1. ordered Ta0.75Nb0.25S2 (R-3m): HSE06+D3(BJ) mean atomic volume 18.5 Å^3/atom